DFT results

formula & symmetry & case & functional & remark & result \\
\hline
NbCo$_{3}$(0001) surface & P6$_{3}$/mmc & 4.1 Å thick & DFT (PBEsol) & - & average DOS within approximately ±0.2 eV of the Fermi level 1.972 states/eV per atom \\
ordered BaGe$_{0.5}$Si$_{0.5}$(010) surface & Amm2 & 5.0 Å thick & AM05 & - & average DOS within approximately ±0.2 eV of the Fermi level 0.696 states/eV per atom \\
L12 PdAu$_{3}$(111) surface & Pm$\bar{3}$m & 9.5 Å thick & DFT (PBE) & doubtful & average DOS within approximately ±0.2 eV of the Fermi level 0.393 states/eV per atom \\
TiCrC$_{2}$(11$\bar{2}$0) surface & R$\bar{3}$m & 4.4 Å thick & r2SCAN+rVV10 & - & average DOS within approximately ±0.2 eV of the Fermi level 0.518 states/eV per atom \\
MnP-type NiSi(001) surface & Pnma & 5.5 Å thick & AM05 & - & average DOS within approximately ±0.2 eV of the Fermi level 0.578 states/eV per atom \\
Ga$_{2}$NAs & R3m & - & r2SCAN meta-GGA & - & average DOS within approximately ±0.2 eV of the Fermi level 0.113 states/eV per atom \\
TiSb2 & I4/mcm & (101) surface, 10.8 Å film & DFT-LDA & - & average DOS within approximately ±0.2 eV of the Fermi level 0.676 states/eV per atom \\
Ru$_{2}$HgSi(110) surface & P4/mmm & 6.2 Å thick & DFT (PBEsol) & - & average DOS within approximately ±0.2 eV of the Fermi level 1.080 states/eV per atom \\
ZrSi$_{2}$(001) surface & Cmcm & 9.1 Å thick & DFT (PBEsol) & doubtful & average DOS within approximately ±0.2 eV of the Fermi level 0.322 states/eV per atom \\
bcc Fe(110) surface & Im$\bar{3}$m & 10.0 Å thick & PW91 & - & average DOS within approximately ±0.2 eV of the Fermi level 1.183 states/eV per atom; spin polarization near E$_{F}$ 17.21 %; highest spin moment of any atom 2.461 Bohr magnetons \\
PbSnTe$_{2}$ & - & (110) slab, ≈10-Å-thick layer, film plane {100} in the underlying cubic frame, outermost Sn exchanged for Cd & r2SCAN meta-GGA & - & average DOS within approximately ±0.2 eV of the Fermi level 0.109 states/eV per atom \\
MgCuZnO$_{3}$(11$\bar{2}$0) surface & P3m1 & 9.6 Å thick & DFT (PBEsol) & - & average DOS within approximately ±0.2 eV of the Fermi level 0.451 states/eV per atom; spin polarization near E$_{F}$ -47.69 %; highest spin moment of any atom 0.496 Bohr magnetons \\
corundum V$_{2}$O$_{3}$ & - & - & DFT (PBEsol) & doubtful & average DOS within approximately ±0.2 eV of the Fermi level 0.303 states/eV per atom; spin polarization near E$_{F}$ 19.78 % \\
MnFe$_{2}$ & P$\bar{3}$m1 & - & DFT (PBE) & - & average DOS within approximately ±0.2 eV of the Fermi level 1.204 states/eV per atom; average v$_{F}$ 2.824 10⁵ m/s; spin polarization near E$_{F}$ 52.25 %; highest spin moment of any atom 2.038 Bohr magnetons \\
Ti$_{3}$Nb$_{2}$N$_{5}$(001) surface & Immm & 7.6 Å thick & r2SCAN+rVV10 & - & average DOS within approximately ±0.2 eV of the Fermi level 0.471 states/eV per atom \\
ordered Ta$_{0.5}$Nb$_{0.5}$N & P$\bar{6}$m2 & - & vdW-DF-cx & - & average DOS within approximately ±0.2 eV of the Fermi level 0.075 states/eV per atom \\
TiSi & Cmmm & (010) surface, 10.3 Å film & revPBE & - & average DOS within approximately ±0.2 eV of the Fermi level 0.699 states/eV per atom \\
corundum-type Ti2O3 & R-3c & (0001) surface, 6.9 Å film & WC & - & average DOS within approximately ±0.2 eV of the Fermi level 1.191 states/eV per atom \\
Ta$_{2}$NbC$_{3}$ & P$\bar{6}$2m & - & PW91 & - & average DOS within approximately ±0.2 eV of the Fermi level 0.596 states/eV per atom \\
PtPdGeSi & Pmc2$_{1}$ & - & r2SCAN+SOC & - & average DOS within approximately ±0.2 eV of the Fermi level 0.237 states/eV per atom \\
TiNbRu$_{4}$Al$_{2}$(10$\bar{1}$0) surface & R$\bar{3}$m & 6.2 Å thick & WC & - & average DOS within approximately ±0.2 eV of the Fermi level 0.659 states/eV per atom \\
MgAg(11$\bar{2}$0) surface & R$\bar{3}$m & 8.9 Å thick & DFT-LDA & - & average DOS within approximately ±0.2 eV of the Fermi level 0.368 states/eV per atom \\
Ti2SiGe & P-6m2 & - & DFT (PBEsol) & doubtful & average DOS within approximately ±0.2 eV of the Fermi level 0.485 states/eV per atom \\
PtTe2 & P-3m1 & - & DFT (PBE) & - & average DOS within approximately ±0.2 eV of the Fermi level 0.419 states/eV per atom \\